crystal & space group & case & theory & result \\
\hline
Mo3V3Si2(10-10) slab & #155 & - & DFT-r2SCAN & surface energy γ 2.97 J/m^2 \\
SrGe4O9 & #150 & - & MPB, on r2SCAN with the gap of HSE06 & minimum wavelength for anomalous GVD in a waveguide 622 nm \\
K2Nb5O9 & P4/mmm & (100) surface & DFT-r2SCAN & surface energy γ 1.13 J/m^2 \\
CdCuAgSiTe4 & #82 & - & r2SCAN+rVV10 & energy relative to competing phases 6 meV atom⁻¹ \\
V2ZnBaO7 & #14 & - & r2SCAN+U & calculated minimum vertical gap between the valence and conduction bands 3.55 eV; calculated band gap including spin-orbit coupling 3.55 eV \\
In2CuPS2 & #119 & - & r2SCAN+rVV10, quasi-harmonic to first order & thermal expansion coefficient along the c axis at 300 K calculated with r2SCAN 4.8 ppm/°C \\
AlCdCuTe3 & #8 & - & Boltzmann equation in the hybrid HSE06 & off-diagonal fraction κOD/κL at 300 K from phonon Boltzmann transport at the HSE06 level 1.05 %; κph anisotropy ratio (max/min, 300 K, HSE06-BTE) 1.22; lowest directional lattice thermal conductivity at 300 K from the Boltzmann transport equation with HSE06 4.76 W m-1 K-1; mean ratio of phonon linewidth to phonon frequency at 300 K from the Boltzmann equation with HSE06 force constants 1.54 %; directionally averaged HSE06 κL at 300 K 5.15 W m-1 K-1 \\
Bi2Ga2Tb5 & #64 & - & DFT-PBEsol & density 9.33 g/cc; energy relative to competing phases -7 meV atom⁻¹; density of states at the Fermi level 0.90 per eV per atom \\
Sc3MnNi8 & R3m & - & DFT-r2SCAN & incompressibility 158 GPa \\
spinel Cr2CdO4 & - & - & r2SCAN+U & ΔHf -2.12 eV per atom \\
AgSr & #63 & - & revTPSS & magnetic moment 0.00 Bohr magnetons per atom \\
PbS2 & #186 & - & HSE06+D3 & cell volume per atom 22.9 Å³ per atom \\